Simulation summary

scalar-relativistic PBE0 run on free pair of neutral manganese and antimony atoms, lowest electronic state found, relative to the separate atoms (remark: not checked against measurements) finished: interaction energy (1.3 Å apart) = 46.72 eV, interaction energy (1.4 Å apart) = 30.46 eV, interaction energy (1.5 Å apart) = 19.94 eV, interaction energy (1.6 Å apart) = 13.03 eV, interaction energy (1.8 Å apart) = 4.870 eV, interaction energy (2 Å apart) = 1.097 eV
scalar-relativistic r²SCAN run on free pair of neutral aluminum and tungsten atoms, lowest electronic state found, relative to the separate atoms (remark: not checked against measurements) finished: interaction energy (0.6 Å apart) = 755.4 eV, interaction energy (0.7 Å apart) = 443.4 eV, interaction energy (0.8 Å apart) = 276.7 eV
scalar-relativistic ωB97M-V run on an isolated pair of neutral F and S atoms, lowest electronic state found, relative to the separate atoms (remark: not checked against measurements) finished: interaction energy (0.8 Å apart) = 71.63 eV, interaction energy (0.9 Å apart) = 37.65 eV, interaction energy (1 Å apart) = 18.65 eV, interaction energy (1.1 Å apart) = 7.983 eV, interaction energy (1.2 Å apart) = 2.027 eV, interaction energy (1.3 Å apart) = -1.221 eV
scalar-relativistic r²SCAN run on an isolated pair of neutral Si and Cd atoms, lowest electronic state found, relative to the separate atoms (remark: not checked against measurements) finished: interaction energy (1.1 Å apart) = 67.74 eV, interaction energy (1.2 Å apart) = 43.85 eV, interaction energy (1.3 Å apart) = 28.87 eV, interaction energy (1.4 Å apart) = 19.14 eV, interaction energy (1.5 Å apart) = 12.63 eV, interaction energy (1.6 Å apart) = 8.185 eV
scalar-relativistic LDA run on an isolated pair of neutral Ar and Mo atoms, lowest electronic state found, relative to the separate atoms (remark: not checked against measurements) finished: interaction energy (3.25 Å apart) = -0.058 eV, interaction energy (3.5 Å apart) = -0.060 eV
scalar-relativistic r²SCAN run on free pair of neutral gallium and tin atoms, lowest electronic state found, relative to the separate atoms (remark: not checked against measurements) finished: interaction energy (0.7 Å apart) = 729.3 eV, interaction energy (0.8 Å apart) = 449.7 eV, interaction energy (0.9 Å apart) = 279.0 eV, interaction energy (1 Å apart) = 171.8 eV, interaction energy (1.1 Å apart) = 106.6 eV, interaction energy (1.2 Å apart) = 67.09 eV
scalar-relativistic ωB97M-V run on free pair of neutral neon and silicon atoms, lowest electronic state found, relative to the separate atoms (remark: not checked against measurements) finished: interaction energy (0.8 Å apart) = 86.31 eV, interaction energy (0.9 Å apart) = 50.66 eV, interaction energy (1 Å apart) = 30.39 eV, interaction energy (1.1 Å apart) = 18.70 eV, interaction energy (1.2 Å apart) = 11.83 eV, interaction energy (1.3 Å apart) = 7.700 eV
scalar-relativistic MP2 run on free pair of neutral lithium and vanadium atoms, lowest electronic state found, relative to the separate atoms (remark: not checked against measurements) finished: interaction energy (0.07 Å apart) = 8781.1 eV, interaction energy (0.1 Å apart) = 5197.8 eV, interaction energy (0.125 Å apart) = 3665.9 eV, interaction energy (0.15 Å apart) = 2721.3 eV, interaction energy (0.2 Å apart) = 1639.0 eV, interaction energy (0.25 Å apart) = 1047.7 eV
scalar-relativistic MP2 run on free pair of neutral helium and tungsten atoms, lowest electronic state found, relative to the separate atoms (remark: not checked against measurements; lacks spin-orbit coupling, which matters here) finished: interaction energy (0.6 Å apart) = 140.8 eV, interaction energy (0.7 Å apart) = 83.36 eV, interaction energy (0.8 Å apart) = 51.38 eV, interaction energy (0.9 Å apart) = 32.47 eV, interaction energy (1 Å apart) = 20.73 eV, interaction energy (1.1 Å apart) = 13.17 eV
scalar-relativistic LDA run on an isolated pair of neutral K and Kr atoms, lowest electronic state found, relative to the separate atoms (remark: not checked against measurements) finished: interaction energy (0.25 Å apart) = 7531.2 eV, interaction energy (0.3 Å apart) = 4912.6 eV, interaction energy (0.35 Å apart) = 3398.1 eV, interaction energy (0.4 Å apart) = 2448.6 eV, interaction energy (0.45 Å apart) = 1754.0 eV, interaction energy (0.5 Å apart) = 1270.9 eV
scalar-relativistic Hartree-Fock run on free pair of neutral scandium and gold atoms, lowest electronic state found, relative to the separate atoms (remark: not checked against measurements) finished: interaction energy (2.2 Å apart) = -0.078 eV
scalar-relativistic CCSD(T) run on free pair of neutral gallium and strontium atoms, lowest electronic state found, relative to the separate atoms (remark: not checked against measurements) finished: interaction energy (1.5 Å apart) = 21.57 eV, interaction energy (1.6 Å apart) = 15.52 eV, interaction energy (1.8 Å apart) = 8.228 eV, interaction energy (2 Å apart) = 4.292 eV, interaction energy (2.2 Å apart) = 2.116 eV, interaction energy (2.4 Å apart) = 0.944 eV